compound & space group & case & functional & remark & result \\
\hline
clean InAs (111)B substrate with the (2×2) surface structure & - & reaction In(CH3)3(g) → In(CH3)2* + CH3* (dissociative adsorption) at two atoms of one trimer (bare As and bare As), 1.92 nm² cell & HSE06-D3(BJ)//r2SCAN+rVV10 & not checked against measurements & adsorption energy before reaction, E(adsorbed) − E(separated) -0.87 eV; energy change from the separated reactants to the product, at the best site located -1.56 eV \\
elementary step Mo(NH3)Cl5* → Mo(HCl)(NH2)Cl4* on β-Mo2N(001) with Mo/N termination & - & - & optB88-vdW//rev-vdW-DF2 & this method puts whole depositions too far uphill & ΔE_rxn (species adsorbed separately) 1.49 eV \\
a bilayer of H-MoSeTe (Se-Mo-Te from the bottom) in AbA AbA stacking & - & sites lettered from the bottom, anions in capitals & HSE06-D3(BJ) on r2SCAN+rVV10 geometries & not checked against measurements; sensitive to the layer spacing, which this method didn't relax & total energy referenced to the AbA BcB-stacked structure 164.50 meV per unit cell \\
bare (0001)-oriented cobalt surface & - & surface Co atom (bonded to 9 Co, and to Al of the adsorbate; 0.1 Å below the adsorbate-free surface's top heavy atom; one of 2 alike) beside the adsorbed product of the step AlCl3 → AlCl2* + Cl*, coverage 1.19 per nm² & RPBE ΔSCF on r2SCAN+rVV10 geometries & its lab check passed, but had no case like this; its calibration, in a metal, may not carry over; the product may have lower forms; about the mean of a spin-split line & Co 2p3/2 core-level binding energy relative to E_F (calibrated against one experimental peak) 778.22 eV \\
reaction Co(acac)2* → Co(CH3C(O)CHC(CH2)O)(acac)* + H* on Si-terminated CoSi2(111) precovered with 4.0 CH3 per nm² & - & 1.49 nm² cell, acac: acetylacetonate & rev-vdW-DF2 & this method missed its lab check on clean surfaces' barriers; the surface itself rearranges; it binds differently on the clean surface & change in apparent activation energy relative to the clean surface, both measured from the gas phase 0.43 eV \\
aqueous-phase conversion of [TaOF2(OH)2(H2O)]⁻ to [TaOF3(OH)(H2O)]⁻ by HF with release of H2O & - & - & ωB97M-V/SMD//B3LYP-D4 with 12 explicit outer waters plus a DLPNO-CCSD(T) correction found without them & not checked against measurements, and ωB97M-V/SMD's mean absolute error on binding constants is 2.5 log units & log K_eq at 25 °C 6.4 \\
the aqueous oxidation of the Si-Si bond of SiH2(SiH3)-SiH3 (a cluster model of silicon) by H2SO5 & - & 3 further explicit waters, etchant at 1 mol/L, its parts already together, one-step oxidation & LC-ωPBE-D3(BJ)/SMD//B3LYP-D4 & this method missed its lab check; the change with temperature is unreliable & log10 of the Eyring rate constant per bond (s⁻¹) at 80 °C and 1 M preassociated etchant -10.5; log10 of the Eyring rate constant per bond (s⁻¹) at 130 °C and 1 M preassociated etchant -8.8 \\
α-cristobalite SiO2(101) with 4.9 single silanols per nm² & - & band of the Si-O stretch of OH bonded to Ru and Si (mixed with the C-C stretch of CH2 bonded to two C; 2 modes per cell) at the reacting site after the step Ru(chd)(CO)3 → Ru(chd)(CO)2* + CO (chd = 1,3-cyclohexadiene), 1.6 nm² cell & rev-vdW-DF2 & the product may have lower forms & average length of the stretching bonds 1.662 Å \\
aqueous Si-Si bond oxidation reaction SiH2(SiH3)-SiH3 + H2O2 (cluster model of silicon) & - & 2 further explicit waters, etchant at 1 mol/L, multistep oxidation & DLPNO-CCSD(T)/CBS//B3LYP-D4 plus ωB97M-V/SMD solvation & this method missed its lab check; the change with temperature is unreliable & log10 of the Eyring rate constant per bond (s⁻¹) at 80 °C and 1 M etchant -7.5 \\
CH3CHCHC(ads) → CH3CCHC(ads) + H(ads) on Al/Cu-terminated θ-CuAl2(101) & - & - & optB88-vdW//rev-vdW-DF2 & not checked against measurements & ΔE_rxn (species adsorbed separately) 0.02 eV \\
bare α-Al2O3(0001) slab & - & gain peak (mostly the antisymmetric deformation of CH3 bonded to N; the lower in wavenumber of 2 such) in the infrared difference spectrum (after less before, reacting groups only, field normal to the surface, 20 cm-1 line width) of the step SiMe2(NMe2)2 → SiMe2(NMe2)* + NMe2*, 1.4 nm² cell & r2SCAN+rVV10 & such values missed their lab check in r2SCAN+rVV10; other bonds also changed, which the equation doesn't show; the product may have lower forms & vibrational frequency in the harmonic approximation 1459 cm⁻¹ \\
the aqueous cleavage of the Si-N bond of SiCl(OH)2-NHSiH3 (a cluster model of nitride with leftover Cl) by water (helped by NH3) & - & 3 further explicit waters, etchant at 1 mol/L, associative path & ωB97M-V/SMD//B3LYP-D4 & this method missed its lab check; ωB97M-V's Si-N barriers are far below those from measured etch rates & activation free energy at 25 °C (largest rise from the reactants or any earlier minimum) 65.0 kJ mol⁻¹; log10 of the Eyring rate constant per bond (s⁻¹) at 25 °C and 1 M etchant 1.4; log k_2 (Eyring, per bond, k_2 in M⁻¹ s⁻¹, 25 °C, infinite dilution) 1.4 \\
AlSb (F-43m) at 6.25% Sn occupancy of the Al site (1.1×10²¹ Sn atoms per cm³) & - & periodic array of neutral dopants, at the undoped r2SCAN+rVV10 lattice, no spin-orbit coupling & HSE06 on r2SCAN geometries & not checked against measurements; its carriers are neither clearly free nor bound & change in VBM energy due to doping, with the host atom cores as reference -0.042 eV; unfolded weight at the valence band edge E_v 98 %; Sn-projected weight of the valence-band edge 1.8 % \\
aqueous complexation reaction Mn(CH2N5)(H2O)5⁺ + CH2N5⁻ = Mn(CH2N5)2(H2O)4⁰ + H2O & - & ligand, in any protonation state: 5-aminotetrazolate & PBE0-D3(BJ)/SMD//B3LYP-D4 with 12 explicit outer waters & the same calculation in ωB97M-V/SMD missed its lab check; the method's mean absolute error on like measurements is 3.3 log units & base-10 logarithm of the binding constant K at 25 °C 1.7 \\
non-crystalline Ga-Zn oxide of metal composition Ga:Zn = 5:1 & - & O atom (neighbours Ga at 1.84 Å (which has 4 O), Ga at 1.88 Å (5 O), Ga at 1.93 Å (5 O)), defect-free, quenched sample 8, 1 eV broadening, energy scale calibrated to ZnO's measured peak & LAK with a full core hole on r2SCAN geometries & such values missed their lab check; a learned potential made the glass & rising-edge energy at 0.25 Mb in the O K-edge absorption spectrum 532.87 eV; center of gravity of the O K-edge absorption from 528 to 548 eV 538.95 eV; energy of the 1st of 2 peaks in the oxygen K-edge X-ray absorption spectrum 535.0 eV; position of the 2nd of 2 oxygen K-edge absorption peaks 538.1 eV \\
bare, distorted (100) surface of cubic TaN & - & surface Ta atom (bonded to 5 N, and to Si of the adsorbate; 0.5 Å below the adsorbate-free surface's top heavy atom) beside intact adsorbed SiF4, coverage 0.65 per nm² & PBEsol ΔSCF on r2SCAN+rVV10 geometries & its lab check passed, but had no case like this; the thin slab distorts; the surface is metastable, as it has a lower form; partly dissociated, with a bond stretched by over 18%; the slab is probably too thin, so it may be 0.4 eV off; its calibration, in a metal, may not carry over & Ta 4f7/2 core-level binding energy relative to E_F (calibrated against one experimental peak) 23.56 eV \\
amorphous HfO2 with 6.7 OH groups/nm² & - & surface O atom (bonded to H and 3 Hf; donating an H bond to Cl; 2.5 Å below the adsorbate-free surface's top heavy atom) beside intact adsorbed SiMeCl3, coverage 0.84 per nm² & r2SCAN ΔSCF on r2SCAN+rVV10 geometries & its lab check passed, but had no case like this; one small patch, and a learned potential made the glass; at best metastable, as a reacted form is lower; a bond of the surface opens & O 1s BE (vs. E_vac of the adsorbate-free surface, one-point calibration to experiment) 536.76 eV; O 1s BE shift from the substrate signal 2.41 eV; initial-state term of ΔE_B(O 1s) relative to the substrate line 1.59 eV; screening component of the substrate-referenced oxygen 1s binding-energy shift 0.82 eV \\
cubic Y2O3 & - & Fe substituting for Y (Fe_Y), charge +2, spin 3/2, on the Y site with 6 O at a mean 2.28 Å, about S6 symmetry, nucleus: O with 1 Fe at 1.94 Å and 3 Y at 2.39 to 2.42 Å, 1.94 Å from the atom with the most spin, mean of 6 alike & r2SCAN on HSE06 geometries & - & eQV_zz/h at the ¹⁷O nucleus -6.56 MHz; Voronoi spin population of the atom 0.017 electrons \\
CCC(a) → C2(a) + C(a) on the nickel (111) surface & - & - & r2SCAN+rVV10//rev-vdW-DF2 & the same calculation in rev-vdW-DF2 missed its lab check; the surface itself rearranges & E_TS − E_IS, with the adsorbed reactant as initial state 1.55 eV \\
isolated Mn atom on suspended defect-free graphene, strained 2% biaxially in tension & - & - & RPBE on r2SCAN+rVV10 geometries & the same calculation in r2SCAN+rVV10 missed its lab check; may not be converged & binding strength at the deepest site, measured from the isolated atom (positive if bound) -0.09 eV; transition-state energy for penetration relative to the free atom 7.32 eV \\
rutile SnO2 & P42/mnm & Al-N pair (Al_Sn–N_O), charge +4, C1 symmetry, local vibrational mode: the highest of 6 found about its light atoms & PBEsol at r2SCAN's lattice & its lab check passed, but had no case like this; the defect has a further local mode, which wasn't calculated & vibrational frequency in the harmonic approximation 1242 cm⁻¹ \\
interstitial nitrogen at the metastable variant of the coincidence interface of θ-phase CuAl2(001) with Al termination and TaN(0001) with the WC structure and Ta termination & - & one solute atom per 1.08 nm², matched at 3:15 surface cells, rotated by 15°, TaN strained by 0.1% and -3.7% & r²SCAN & this method missed its lab check; an idealized interface, with no sites tried inside the TaN; the clean interface may be only metastable; it's nearly two separate defects in one place; may depend strongly on the coverage; the host has moments that may be an artifact; the conductor would break within itself first; the fracture surfaces are metastable & solute-induced change in the work of separation per solute atom in the Rice-Wang model, solute on the CuAl2 side after fracture (negative = embrittling) 0.42 eV; segregation-induced change in W_sep per unit area (solute staying on the CuAl2 fracture surface) 0.06 J m⁻² \\
c-Si & - & B-Mn pair (B_Si–Mn_i), charge 0, Cs but nearly C3v symmetry, local vibrational mode: the highest of 3 & r²SCAN & - & fractional contribution of the defect's boron atom to the kinetic energy of the mode 0.87; kinetic energy distribution (KED) fraction for one silicon atom 2.08 Å from the defect's boron 0.10; angular deviation from ⟨111⟩ of the motion of the boron atom in the defect 3 degrees \\
single Pt adatom at a close-packed step of W(110) & - & - & RPBE & - & E(step foot) − E(terrace) -0.129 eV \\